Relaxed structures from a DFT study of F on N's site at the threading edge (a-type) dislocation in GaN (P63mc)

They can include metastable forms and reference structures, such as a clean host or a free molecule. Learned potentials proposed many of the starting structures, and made any amorphous part.

The defect in the perfect supercell (FGa336N335, charge +1, net moment 1 μB), relaxed in r2SCAN:
672
Lattice="17.5099 -19.2996 0 20.6935 19.2996 0 0 0 10.3674" pbc="T T T"
Ga 22.324 -14.692 0.008
Ga 17.527 -11.941 0.007
Ga 20.724 -11.92 0.008
Ga 23.895 -11.938 0.002
Ga 19.107 -9.183 0
Ga 22.297 -9.177 0
Ga 36.589 -0.969 -0.001
Ga 3.197 1.85 0.007
Ga 6.377 1.839 0
Ga 35.001 1.827 0
Ga 7.977 4.598 0
Ga 33.372 4.601 -0.001
Ga 17.5 -17.666 0.059
Ga 19.178 -14.661 0.059
Ga 15.732 -14.609 0.06
N 11.142 -11.946 1.949
N 14.327 -11.947 1.946
N 9.55 -9.189 1.948
N 12.734 -9.189 1.949
N 7.959 -6.432 1.948
N 11.143 -6.432 1.948
N 14.327 -6.433 1.949
N 23.881 -6.43 1.95
N 27.063 -6.432 1.949
N 30.246 -6.433 1.948
N 6.368 -3.676 1.949
N 9.552 -3.675 1.948
N 12.735 -3.676 1.948
N 15.919 -3.676 1.948
N 19.103 -3.675 1.948
N 22.287 -3.675 1.948
N 25.47 -3.674 1.948
N 28.653 -3.676 1.948
N 31.836 -3.677 1.948
N 1.592 -0.918 1.946
N 11.144 -0.919 1.949
N 14.328 -0.919 1.948
N 17.511 -0.919 1.948
N 20.694 -0.918 1.947
N 23.877 -0.918 1.947
N 27.06 -0.918 1.948
N 30.243 -0.919 1.948
N 33.426 -0.921 1.949
N 12.737 1.838 1.948
N 15.92 1.838 1.947
N 19.102 1.838 1.947
N 22.285 1.839 1.947
N 25.468 1.839 1.947
N 28.65 1.839 1.948
N 31.833 1.838 1.949
N 35.014 1.835 1.949
N 11.148 4.596 1.95
N 14.329 4.595 1.948
N 17.512 4.595 1.947
N 20.694 4.596 1.946
N 23.876 4.596 1.947
N 27.058 4.596 1.947
N 30.239 4.597 1.948
N 12.738 7.353 1.948
N 15.92 7.352 1.947
N 19.103 7.352 1.947
N 22.285 7.353 1.946
N 25.468 7.353 1.947
N 28.651 7.354 1.947
N 11.146 10.11 1.949
N 14.328 10.109 1.948
N 17.511 10.109 1.947
N 20.694 10.109 1.947
N 23.877 10.11 1.947
N 27.06 10.11 1.947
N 15.919 12.864 1.948
N 19.103 12.865 1.947
N 22.286 12.866 1.947
N 25.469 12.867 1.947
N 17.509 15.619 1.948
N 20.694 15.622 1.948
N 23.878 15.623 1.948
N 17.507 -17.462 1.957
N 15.916 -14.707 1.957
N 19.138 -14.683 2.014
N 22.302 -14.699 1.959
N 17.517 -11.944 1.956
N 20.706 -11.936 1.959
N 23.885 -11.943 1.955
N 15.919 -9.189 1.952
N 19.106 -9.188 1.954
N 22.293 -9.184 1.953
N 25.474 -9.187 1.951
N 17.511 -6.432 1.95
N 20.696 -6.431 1.95
N 4.777 -0.919 1.951
N 7.961 -0.918 1.95
N 36.609 -0.925 1.95
N 3.19 1.842 1.956
N 6.372 1.84 1.954
N 9.554 1.839 1.95
N 7.969 4.598 1.953
N 33.421 4.597 1.95
N 9.557 7.354 1.951
Ga 14.301 -15.636 2.596
Ga 17.532 -15.611 2.577
Ga 20.73 -15.625 2.611
Ga 12.727 -12.861 2.59
Ga 22.3 -12.858 2.599
Ga 15.922 -12.84 2.596
Ga 19.119 -12.834 2.611
Ga 11.139 -10.105 2.587
Ga 14.325 -10.099 2.59
Ga 17.514 -10.096 2.592
Ga 20.704 -10.094 2.595
Ga 23.885 -10.103 2.592
Ga 27.066 -10.107 2.589
Ga 28.654 -7.352 2.587
Ga 9.551 -7.35 2.587
Ga 12.734 -7.347 2.587
Ga 15.919 -7.345 2.589
Ga 19.105 -7.345 2.59
Ga 22.29 -7.344 2.59
Ga 25.473 -7.349 2.589
Ga 4.779 -4.598 2.587
Ga 7.962 -4.595 2.587
Ga 11.144 -4.593 2.587
Ga 14.328 -4.592 2.587
Ga 17.512 -4.591 2.588
Ga 20.695 -4.591 2.588
Ga 23.879 -4.591 2.588
Ga 27.061 -4.594 2.587
Ga 30.242 -4.597 2.587
Ga 3.191 -1.844 2.589
Ga 6.374 -1.84 2.589
Ga 9.555 -1.838 2.588
Ga 12.737 -1.837 2.587
Ga 15.92 -1.836 2.587
Ga 19.103 -1.836 2.587
Ga 22.285 -1.836 2.586
Ga 25.467 -1.837 2.586
Ga 28.649 -1.839 2.587
Ga 31.829 -1.843 2.587
Ga 35.011 -1.85 2.591
Ga 1.617 0.91 2.596
Ga 4.789 0.916 2.592
Ga 7.968 0.918 2.59
Ga 11.148 0.919 2.588
Ga 14.329 0.92 2.587
Ga 17.511 0.92 2.586
Ga 20.693 0.92 2.586
Ga 23.875 0.92 2.586
Ga 27.056 0.919 2.586
Ga 30.236 0.916 2.587
Ga 33.413 0.911 2.59
Ga 36.588 0.904 2.596
Ga 6.386 3.678 2.595
Ga 9.561 3.676 2.59
Ga 12.74 3.676 2.588
Ga 15.921 3.676 2.586
Ga 19.102 3.676 2.586
Ga 22.284 3.676 2.585
Ga 25.465 3.676 2.586
Ga 28.644 3.676 2.587
Ga 31.821 3.675 2.591
Ga 7.969 6.437 2.592
Ga 11.149 6.434 2.589
Ga 14.33 6.433 2.587
Ga 17.512 6.432 2.586
Ga 20.694 6.433 2.585
Ga 23.875 6.433 2.585
Ga 27.057 6.434 2.586
Ga 30.238 6.436 2.587
Ga 12.737 9.19 2.587
Ga 15.92 9.189 2.586
Ga 19.102 9.188 2.586
Ga 22.285 9.189 2.586
Ga 25.468 9.19 2.586
Ga 28.65 9.192 2.586
Ga 14.326 11.944 2.587
Ga 17.51 11.944 2.586
Ga 20.694 11.944 2.586
Ga 23.878 11.945 2.586
Ga 27.061 11.947 2.586
Ga 15.914 14.698 2.587
Ga 19.101 14.698 2.587
Ga 22.287 14.699 2.587
Ga 20.694 17.453 2.589
N 14.314 -15.628 4.54
N 17.509 -15.624 4.547
N 12.734 -12.865 4.542
N 15.918 -12.855 4.54
N 11.143 -10.108 4.54
N 14.326 -10.106 4.542
N 17.512 -10.106 4.546
N 20.698 -10.104 4.548
N 23.881 -10.107 4.545
N 27.064 -10.108 4.542
N 9.552 -7.351 4.54
N 12.735 -7.35 4.54
N 15.919 -7.35 4.542
N 19.103 -7.35 4.543
N 25.471 -7.35 4.542
N 28.654 -7.352 4.54
N 22.288 -7.348 4.543
N 4.777 -4.595 4.54
N 7.96 -4.594 4.54
N 11.144 -4.594 4.54
N 14.327 -4.594 4.54
N 17.511 -4.594 4.541
N 20.694 -4.594 4.541
N 23.878 -4.593 4.54
N 27.061 -4.594 4.54
N 30.244 -4.596 4.54
N 3.186 -1.839 4.542
N 6.37 -1.838 4.542
N 9.553 -1.838 4.541
N 12.736 -1.838 4.54
N 15.919 -1.838 4.54
N 19.102 -1.838 4.54
N 22.285 -1.837 4.54
N 25.469 -1.837 4.539
N 28.651 -1.838 4.54
N 31.834 -1.839 4.54
N 35.016 -1.842 4.542
N 1.602 0.914 4.54
N 4.779 0.919 4.546
N 7.962 0.919 4.543
N 11.145 0.919 4.541
N 14.328 0.919 4.54
N 17.511 0.919 4.539
N 20.694 0.919 4.539
N 23.877 0.919 4.539
N 27.059 0.919 4.539
N 30.242 0.918 4.54
N 33.425 0.918 4.543
N 36.602 0.911 4.54
N 6.375 3.677 4.548
N 9.556 3.676 4.543
N 12.738 3.676 4.54
N 15.92 3.676 4.539
N 19.103 3.676 4.539
N 22.285 3.676 4.538
N 25.467 3.676 4.539
N 28.649 3.676 4.539
N 31.83 3.676 4.542
N 7.964 6.435 4.545
N 11.146 6.433 4.542
N 14.329 6.433 4.54
N 17.511 6.433 4.539
N 20.694 6.433 4.538
N 23.877 6.434 4.538
N 27.06 6.434 4.539
N 30.243 6.434 4.54
N 12.736 9.19 4.54
N 15.919 9.19 4.539
N 19.103 9.19 4.539
N 22.286 9.191 4.538
N 25.47 9.191 4.539
N 28.653 9.191 4.539
N 14.326 11.946 4.54
N 17.511 11.947 4.539
N 20.695 11.947 4.539
N 23.878 11.948 4.539
N 27.062 11.948 4.539
N 15.916 14.702 4.54
N 19.102 14.703 4.54
N 22.287 14.704 4.54
N 20.694 17.461 4.542
N 20.71 -15.626 4.56
N 19.107 -12.851 4.56
N 22.291 -12.863 4.551
Ga 17.509 -17.49 5.141
Ga 15.893 -14.69 5.141
Ga 19.126 -14.69 5.152
Ga 22.305 -14.698 5.193
Ga 11.135 -11.943 5.179
Ga 14.317 -11.937 5.18
Ga 17.514 -11.934 5.189
Ga 20.709 -11.934 5.193
Ga 23.888 -11.942 5.185
Ga 9.548 -9.187 5.178
Ga 12.731 -9.184 5.179
Ga 15.919 -9.183 5.181
Ga 19.107 -9.182 5.185
Ga 22.293 -9.182 5.184
Ga 25.475 -9.186 5.182
Ga 7.959 -6.432 5.178
Ga 11.142 -6.43 5.179
Ga 14.327 -6.429 5.179
Ga 17.512 -6.428 5.181
Ga 20.697 -6.428 5.181
Ga 23.881 -6.429 5.181
Ga 27.063 -6.432 5.179
Ga 30.245 -6.435 5.179
Ga 6.37 -3.678 5.179
Ga 9.553 -3.675 5.179
Ga 12.736 -3.674 5.179
Ga 15.92 -3.673 5.179
Ga 19.103 -3.673 5.179
Ga 22.286 -3.673 5.179
Ga 25.469 -3.674 5.179
Ga 28.651 -3.677 5.178
Ga 31.833 -3.68 5.179
Ga 1.596 -0.932 5.18
Ga 4.782 -0.922 5.181
Ga 7.964 -0.919 5.181
Ga 11.146 -0.918 5.179
Ga 14.329 -0.918 5.179
Ga 17.511 -0.917 5.178
Ga 20.694 -0.917 5.178
Ga 23.876 -0.918 5.178
Ga 27.058 -0.919 5.178
Ga 30.239 -0.921 5.179
Ga 33.422 -0.925 5.18
Ga 36.607 -0.935 5.18
Ga 3.197 1.835 5.189
Ga 6.377 1.838 5.184
Ga 9.557 1.839 5.181
Ga 12.739 1.839 5.179
Ga 15.92 1.839 5.178
Ga 19.102 1.839 5.178
Ga 22.284 1.839 5.177
Ga 25.466 1.839 5.178
Ga 28.647 1.838 5.178
Ga 31.827 1.836 5.18
Ga 35.009 1.832 5.184
Ga 7.971 4.598 5.184
Ga 11.15 4.596 5.18
Ga 14.33 4.595 5.179
Ga 17.512 4.595 5.178
Ga 20.693 4.595 5.177
Ga 23.874 4.595 5.177
Ga 27.055 4.596 5.178
Ga 30.234 4.597 5.178
Ga 33.411 4.6 5.18
Ga 9.558 7.355 5.181
Ga 12.739 7.352 5.179
Ga 15.921 7.351 5.178
Ga 19.103 7.351 5.177
Ga 22.285 7.351 5.177
Ga 25.466 7.353 5.177
Ga 28.648 7.354 5.178
Ga 11.147 10.11 5.18
Ga 14.328 10.107 5.178
Ga 17.511 10.107 5.178
Ga 20.694 10.107 5.177
Ga 23.877 10.108 5.177
Ga 27.059 10.11 5.178
Ga 15.917 12.861 5.178
Ga 19.102 12.861 5.178
Ga 22.286 12.862 5.178
Ga 25.47 12.864 5.178
Ga 17.507 15.614 5.178
Ga 20.694 15.615 5.179
Ga 23.88 15.617 5.178
N 17.507 -17.488 7.109
N 15.893 -14.693 7.109
N 19.106 -14.702 7.138
N 22.288 -14.701 7.144
N 11.14 -11.946 7.132
N 14.323 -11.946 7.135
N 17.512 -11.948 7.143
N 20.698 -11.947 7.144
N 23.883 -11.945 7.138
N 9.55 -9.189 7.131
N 12.733 -9.188 7.132
N 15.92 -9.19 7.135
N 19.104 -9.19 7.138
N 22.29 -9.188 7.136
N 25.473 -9.188 7.135
N 7.959 -6.432 7.131
N 11.143 -6.432 7.132
N 14.327 -6.433 7.133
N 17.511 -6.433 7.134
N 20.695 -6.432 7.134
N 23.88 -6.431 7.133
N 27.063 -6.432 7.132
N 30.246 -6.433 7.132
N 6.368 -3.675 7.132
N 9.552 -3.675 7.132
N 12.735 -3.676 7.132
N 15.919 -3.676 7.132
N 19.103 -3.676 7.132
N 22.286 -3.675 7.132
N 25.47 -3.675 7.132
N 28.653 -3.676 7.131
N 31.836 -3.677 7.132
N 1.592 -0.922 7.135
N 4.777 -0.917 7.135
N 7.96 -0.918 7.134
N 11.144 -0.919 7.132
N 14.327 -0.919 7.132
N 17.511 -0.919 7.131
N 20.694 -0.919 7.131
N 23.877 -0.918 7.131
N 27.06 -0.918 7.131
N 30.243 -0.919 7.132
N 33.426 -0.92 7.133
N 36.609 -0.926 7.133
N 3.184 1.84 7.143
N 6.369 1.84 7.138
N 9.553 1.839 7.134
N 12.736 1.838 7.132
N 15.919 1.838 7.131
N 19.102 1.838 7.131
N 22.285 1.839 7.13
N 25.468 1.839 7.131
N 28.651 1.839 7.131
N 31.834 1.838 7.133
N 35.02 1.838 7.141
N 7.964 4.597 7.136
N 11.146 4.596 7.133
N 14.329 4.595 7.132
N 17.511 4.595 7.131
N 20.694 4.595 7.13
N 23.876 4.596 7.13
N 27.058 4.596 7.13
N 30.238 4.597 7.131
N 33.42 4.597 7.134
N 9.555 7.354 7.134
N 12.738 7.352 7.132
N 15.92 7.352 7.131
N 19.103 7.352 7.13
N 22.285 7.353 7.13
N 25.468 7.353 7.13
N 28.65 7.354 7.131
N 11.146 10.11 7.133
N 14.328 10.108 7.131
N 17.511 10.108 7.131
N 20.694 10.109 7.13
N 23.877 10.11 7.13
N 27.06 10.11 7.131
N 15.918 12.864 7.131
N 19.102 12.864 7.131
N 22.286 12.866 7.131
N 25.469 12.866 7.131
N 17.509 15.618 7.131
N 20.694 15.621 7.132
N 23.878 15.622 7.132
Ga 17.494 -15.632 7.502
Ga 14.304 -15.625 7.768
Ga 20.71 -15.624 7.785
Ga 12.725 -12.861 7.77
Ga 15.915 -12.851 7.759
Ga 19.109 -12.852 7.785
Ga 22.297 -12.86 7.782
Ga 11.139 -10.105 7.77
Ga 14.324 -10.099 7.769
Ga 17.512 -10.099 7.778
Ga 20.701 -10.1 7.777
Ga 23.884 -10.104 7.775
Ga 27.066 -10.107 7.773
Ga 28.654 -7.352 7.771
Ga 9.551 -7.35 7.77
Ga 12.734 -7.347 7.77
Ga 15.919 -7.346 7.772
Ga 19.104 -7.346 7.774
Ga 22.289 -7.346 7.773
Ga 25.472 -7.349 7.772
Ga 4.779 -4.598 7.77
Ga 7.962 -4.595 7.771
Ga 11.144 -4.593 7.771
Ga 14.328 -4.592 7.771
Ga 17.511 -4.591 7.771
Ga 20.695 -4.592 7.771
Ga 23.878 -4.592 7.771
Ga 27.06 -4.594 7.771
Ga 30.242 -4.597 7.77
Ga 35.011 -1.85 7.768
Ga 3.191 -1.845 7.768
Ga 6.373 -1.84 7.772
Ga 9.555 -1.838 7.771
Ga 12.737 -1.837 7.771
Ga 15.92 -1.836 7.77
Ga 19.103 -1.836 7.77
Ga 22.285 -1.836 7.77
Ga 25.467 -1.837 7.77
Ga 28.648 -1.84 7.77
Ga 31.829 -1.843 7.771
Ga 1.603 0.909 7.759
Ga 4.785 0.916 7.777
Ga 7.966 0.919 7.774
Ga 11.147 0.919 7.772
Ga 14.329 0.92 7.77
Ga 17.511 0.92 7.77
Ga 20.693 0.92 7.769
Ga 23.875 0.919 7.769
Ga 27.056 0.918 7.77
Ga 30.236 0.916 7.77
Ga 33.416 0.912 7.772
Ga 36.599 0.901 7.768
Ga 6.379 3.678 7.777
Ga 9.559 3.677 7.773
Ga 12.739 3.676 7.771
Ga 15.921 3.676 7.77
Ga 19.102 3.676 7.769
Ga 22.284 3.676 7.769
Ga 25.464 3.676 7.769
Ga 28.644 3.676 7.769
Ga 31.82 3.675 7.768
Ga 7.968 6.436 7.775
Ga 11.148 6.434 7.772
Ga 14.33 6.433 7.77
Ga 17.511 6.432 7.769
Ga 20.693 6.432 7.769
Ga 23.875 6.433 7.769
Ga 27.057 6.434 7.769
Ga 30.237 6.435 7.77
Ga 12.737 9.19 7.771
Ga 15.919 9.188 7.77
Ga 19.102 9.188 7.769
Ga 22.285 9.189 7.769
Ga 25.468 9.19 7.769
Ga 28.65 9.192 7.77
Ga 14.326 11.944 7.77
Ga 17.51 11.943 7.77
Ga 20.694 11.944 7.769
Ga 23.878 11.945 7.769
Ga 27.061 11.947 7.77
Ga 15.914 14.697 7.77
Ga 19.1 14.697 7.77
Ga 22.287 14.699 7.77
Ga 20.693 17.451 7.77
F 17.012 -15.909 9.469
N 14.279 -15.622 9.729
N 20.729 -15.615 9.735
N 12.73 -12.864 9.726
N 15.921 -12.861 9.718
N 22.299 -12.859 9.735
N 19.126 -12.84 9.735
N 11.142 -10.106 9.724
N 14.327 -10.101 9.723
N 17.511 -10.111 9.731
N 20.702 -10.094 9.729
N 23.883 -10.104 9.728
N 27.064 -10.108 9.726
N 9.552 -7.35 9.723
N 15.92 -7.351 9.726
N 19.103 -7.35 9.727
N 28.654 -7.352 9.724
N 12.735 -7.349 9.724
N 22.289 -7.345 9.726
N 25.471 -7.349 9.725
N 4.778 -4.596 9.723
N 7.961 -4.594 9.724
N 11.144 -4.594 9.724
N 14.328 -4.594 9.724
N 17.511 -4.594 9.724
N 20.694 -4.593 9.725
N 23.878 -4.592 9.724
N 27.061 -4.594 9.724
N 30.243 -4.596 9.723
N 35.004 -1.855 9.722
N 3.191 -1.842 9.723
N 6.369 -1.837 9.725
N 9.553 -1.838 9.724
N 12.736 -1.838 9.724
N 15.919 -1.838 9.723
N 19.102 -1.837 9.723
N 22.285 -1.837 9.723
N 25.468 -1.837 9.723
N 28.65 -1.839 9.723
N 31.831 -1.841 9.724
N 1.598 0.919 9.718
N 4.775 0.921 9.731
N 7.962 0.919 9.727
N 11.145 0.919 9.725
N 14.328 0.919 9.723
N 17.511 0.919 9.723
N 20.694 0.919 9.722
N 23.876 0.919 9.722
N 27.058 0.919 9.723
N 30.239 0.917 9.723
N 33.421 0.916 9.725
N 36.589 0.879 9.729
N 6.385 3.676 9.729
N 9.56 3.676 9.726
N 12.739 3.676 9.724
N 15.92 3.676 9.723
N 19.102 3.676 9.722
N 22.284 3.676 9.722
N 25.465 3.676 9.722
N 28.643 3.675 9.722
N 31.812 3.671 9.722
N 7.967 6.435 9.728
N 11.147 6.433 9.725
N 14.329 6.433 9.723
N 17.512 6.433 9.722
N 20.694 6.433 9.722
N 23.877 6.434 9.722
N 27.059 6.434 9.723
N 30.241 6.434 9.724
N 12.736 9.19 9.724
N 15.919 9.19 9.723
N 19.103 9.19 9.722
N 22.286 9.19 9.722
N 25.469 9.191 9.722
N 28.652 9.192 9.723
N 14.325 11.945 9.723
N 17.51 11.946 9.723
N 20.695 11.947 9.723
N 23.879 11.947 9.723
N 27.062 11.948 9.723
N 15.913 14.698 9.723
N 19.101 14.702 9.724
N 22.288 14.703 9.723
N 20.693 17.457 9.726
Ga 11.131 -11.939 10.363
Ga 14.305 -11.919 10.363
Ga 9.547 -9.186 10.362
Ga 12.729 -9.181 10.363
Ga 15.921 -9.182 10.366
Ga 25.477 -9.185 10.365
Ga 7.959 -6.432 10.362
Ga 11.142 -6.429 10.362
Ga 14.327 -6.429 10.363
Ga 17.512 -6.428 10.364
Ga 20.697 -6.428 10.364
Ga 23.882 -6.427 10.364
Ga 27.063 -6.431 10.363
Ga 30.245 -6.435 10.362
Ga 6.371 -3.677 10.363
Ga 9.553 -3.675 10.363
Ga 12.736 -3.674 10.362
Ga 15.92 -3.673 10.363
Ga 19.103 -3.673 10.363
Ga 22.286 -3.673 10.363
Ga 25.469 -3.674 10.362
Ga 28.651 -3.677 10.362
Ga 31.832 -3.682 10.362
Ga 1.605 -0.951 10.363
Ga 4.784 -0.92 10.366
Ga 7.965 -0.919 10.364
Ga 11.146 -0.918 10.363
Ga 14.329 -0.918 10.362
Ga 17.511 -0.917 10.362
Ga 20.694 -0.917 10.362
Ga 23.876 -0.918 10.362
Ga 27.057 -0.919 10.362
Ga 30.237 -0.923 10.362
Ga 33.417 -0.928 10.364
Ga 9.557 1.838 10.365
Ga 12.739 1.838 10.363
Ga 15.92 1.839 10.362
Ga 19.102 1.839 10.361
Ga 22.284 1.839 10.361
Ga 25.465 1.838 10.361
Ga 28.644 1.837 10.362
Ga 31.822 1.833 10.364
Ga 11.152 4.596 10.364
Ga 14.331 4.595 10.362
Ga 17.512 4.595 10.361
Ga 20.693 4.595 10.361
Ga 23.873 4.596 10.361
Ga 27.052 4.596 10.361
Ga 30.223 4.597 10.363
Ga 9.561 7.355 10.365
Ga 12.74 7.352 10.363
Ga 15.921 7.351 10.362
Ga 19.103 7.351 10.361
Ga 22.285 7.352 10.361
Ga 25.466 7.353 10.361
Ga 28.646 7.355 10.362
Ga 11.147 10.11 10.363
Ga 14.328 10.107 10.362
Ga 17.511 10.106 10.361
Ga 20.694 10.106 10.361
Ga 23.877 10.108 10.361
Ga 27.059 10.11 10.361
Ga 15.916 12.859 10.362
Ga 19.102 12.859 10.362
Ga 22.287 12.861 10.362
Ga 25.47 12.864 10.362
Ga 17.502 15.605 10.363
Ga 20.694 15.61 10.363
Ga 23.882 15.614 10.363
